Computed values

1. pristine Cu(111), tetrakis(tert-butoxo)hafnium adsorbed on a full inhibitor layer of pyridine (bound by pyridine → C5H4N* + ½ H2; 4.7 per nm²), lateral cell area: 1.48 nm²: optB88-vdW//r2SCAN+rVV10 (remark: not checked against measurements) adsorption energy for molecular (undissociated) adsorption, negative if favorable -1.17 eV
2. amorphous InGaZnO4 of low density (5.53 g/cm³), Ga atom (bonded to 5 O; 3.76 Å from the defect) at an O vacancy (charge +2; the missing O was bonded to 2 Ga and 1 Zn; nearest metals Ga at 1.8 Å, Zn at 2.0 Å, Ga at 2.1 Å, Ga at 3.3 Å and Ga at 3.7 Å): r²SCAN (remark: such values missed their lab check; a learned potential made the glass) NQCC C_Q for Ga-71 17.7 MHz, η<sub>Q</sub> 0.29
3. methylated amorphous SiO<sub>2</sub> with 2.8 × 10¹⁴ Si-CH<sub>3</sub>/cm² and 1.4 × 10¹⁴ OH/cm² (SiOCH model), reaction O-H* + Ru(tmm)(CO)3 → O-Ru(CO)3(tmm·H)* (Ru(tmm)(CO)3 = tricarbonyl(trimethylenemethane)ruthenium) at a full inhibitor layer of butyltrihydroxysilane (bound by Si(nBu)(OH)3 → SiC4H11O3* + H*; 2.8 per nm²), 1.45 nm² supercell, gas pressure 10 Pa: transition-state theory on r2SCAN+rVV10 (remark: not checked against measurements; from a constrained structure, not a true saddle; one patch of a glass that a learned potential made; the slab may have a lower form; the true top may be higher; with estimated vibrations) log10(A / s⁻¹) for the reaction from the adsorbed state at 250 °C 13.1, log10(k/s⁻¹) from the adsorbed state at 250 °C -7.1
4. amorphous Al<sub>2</sub>O<sub>3</sub> with 7.2 OH groups/nm², surface O atom (bonded to 3 Al, and to Hf of the adsorbate; 1.8 Å below the adsorbate-free surface's top heavy atom) beside intact adsorbed HfCl4, surface concentration Γ = 0.90 nm⁻²: r2SCAN+rVV10 (remark: one small patch, and a learned potential made the glass; the surface is metastable, as it has a lower form; a bond of the surface opens) shortest O–Al bond length 1.85 Å, maximum bond distance r<sub>max</sub>(O–Al) 1.97 Å, length of the O-Hf bond to the adsorbed species 2.31 Å